DFT results

With EV93, we obtain for hexagonal KGaGe (space group No. 194) a calculated energy gap of 0.48 eV. With DFT-r2SCAN, we obtain for rhombohedral ScGaZnO₄ (space group No. 160) (+0.75% isotropic strain within the (0001) plane) an εzz (z normal to the (0001) plane) of -0.695 %. Calculations on orthorhombic Ga₃AlN₃Sb (space group No. 38) with DFT-PBEsol yield a cell volume per atom of 14.6 Å3/atom. Experiment gives Mg2SiO4 (Pnma) a formation enthalpy of -2174 kJ/mol (298 K). Calculations on orthorhombic Mg₂SiO₄ (space group No. 36) with MACE-MPA-0+D3(BJ) (machine-learned potential) yield a ΔEf of -2.88 eV per atom. With DFT-HSE06, we obtain for Ta2AlC (space group R3m) a N(E) within ~0.2 eV of EF of 0.286 states/eV per atom and an average Fermi velocity of 6.590 10⁵ m/s. Calculations on triclinic YIn₂ScO₆ (space group No. 1) with DFT-HSE06 yield a calculated energy gap of 4.07 eV. With DFT-HSE06, we obtain for AlB2-type ZrB₂ (-0.5% isotropic strain within the (10-10) plane) a N(E) within ~0.2 eV of EF of 0.081 states/eV per atom, an E_strain of 1.021 meV atom⁻¹ and a ⟨σ∥⟩ (tension positive) of -3.271 GPa. Calculations on monoclinic BiSbSTeSe (space group No. 8) (-1% isotropic strain within the (100) plane) with r2SCAN+D3(BJ) (remark: without LO-TO splitting) yield an ω_max(Γ) of 241 1/cm. With MACE-MPA-0 (machine-learned potential), we obtain for rhombohedral In₂Sc₃N₅ (space group No. 160) a ΔEf of -0.97 eV per atom. Calculations on AgGaSTe (space group I212121) with DFT-HSE06 yield a calculated energy gap of 1.55 eV. With DFT-HSE06, we obtain for trigonal Ag₂Zn₃ (space group No. 164) a N(E) within ~0.2 eV of EF of 0.322 states/eV per atom. Calculations on orthorhombic CaNb₂O₅ (space group No. 59) with SOGGA (remark: doubtful: it includes the strain energy of another functional's geometry) yield a ΔEf of -2.65 eV per atom.